DFT results

We ran HSE06 on r2SCAN geometries on an O atom (bonded to 2 In, 1 Ga and 1 Zn; 2.79 Å from the defect) at interstitial H (charge +1; as a hydroxyl; nearest metals Zn at 2.2 Å, Zn at 2.4 Å, Zn at 2.7 Å, In at 2.7 Å and In at 2.9 Å) in amorphous form of InGaZnO4 (remark: such values missed their lab check; a learned potential made the glass) and found that its ¹⁷O quadrupole coupling C_Q (eQV_zz/h) is -3.66 MHz.